## MnGeSb2 in I-42d, (110) surface
r2SCAN+rVV10 results
surface energy per unit area: 0.7 J/m^2

## Mg6Mo2O9 in P-31m
r2SCAN+U results
bulk modulus K: 158 GPa

## CoIr2S5 in Pmn21
r2SCAN+rVV10 results
magnetic moment: 0.0 μB per atom

## Ni13Pt2 in P-1, (001) surface
r²SCAN results
surface energy per unit area: 2.1 J/m^2

## CuFeRh4O8 in F-43m
r2SCAN+U results
calculated minimum direct energy gap: 0.64 eV

## Be2AlO2N in R3m
HSE results
calculated bandgap energy: 6.9 eV

## Rb2HgP in R-3m
r²SCAN results
magnetic moment: 0.0 μB per atom

## MnFeO3 in Cc
r2SCAN+U results
maximum local moment m_max: 3.87 μB
magnetization: 0.00 T
energy of the lowest non-ferromagnetic order relative to the ferromagnetic state: -133 meV per magnetic atom

## V12Fe5B2 in Cmmm
r²SCAN results
E_f: -0.2 eV/atom

## Cu2O(SeO4) in C2/c
r2SCAN+U+rVV10 results
maximum local moment m_max: 0.69 μB
magnetization: 0.00 T
energy of the lowest non-ferromagnetic order relative to the ferromagnetic state: -11 meV per magnetic atom

## CsIO3 in R3m, (0001) surface
r²SCAN results
remark: may be polar
surface energy per unit area: 0.4 J/m^2

## Ti2NbCr3Si3 in Amm2
r²SCAN results
maximum local moment m_max: 2.25 μB
magnetization: 0.47 T
Fermi-level spin polarization magnitude: 40 %
energy of the lowest non-ferromagnetic order relative to the ferromagnetic state: 49 meV per magnetic atom

## Mn4Rh3Pt in P4/mmm
r²SCAN results
bulk modulus K: 183 GPa

## MgAu3Al5 in Imm2
r²SCAN results
average volume per atom: 19 Å3/atom

## Co8AlSi4 in R-3m, (11-20) surface
r²SCAN results
WF: 4.8 eV

## MgMn2MoO6 in R-3m
r2SCAN+U results
average volume per atom: 11 Å3/atom

## Mn2NbSn in Fm-3m, (331) surface
r2SCAN+rVV10 results
surface energy per unit area: 1.7 J/m^2

## NiFeSe4 in P2/m
r²SCAN results
modulus of rigidity (G): 67 GPa
E: 162 GPa

## CuRuO3 in Pmmm
r²SCAN results
average volume per atom: 14 Å3/atom

## FePdSbO5 in P2/m
r2SCAN+U+rVV10 results
magnetic moment: 0.0 μB per atom

## La3CoC3 in P4/mmm
GGA-PBEsol results
mass density: 6.51 g/cm^3
energy relative to competing phases: 360 meV atom⁻¹
density of states at the Fermi energy: 0.81 per eV per atom

## Y4ScRh6Ge6 in Im-3m
r²SCAN results
mass density: 7.85 g/cm^3
energy relative to competing phases: 18 meV atom⁻¹
cohesive energy Ec: 5.50 eV/atom
density of states at the Fermi energy: 0.43 per eV per atom

## ZnRh2O5 in Cmcm
r²SCAN results
calculated bandgap energy: 0.1 eV

## SrCoSb2S5 in P21/c
r²SCAN results
average volume per atom: 25 Å3/atom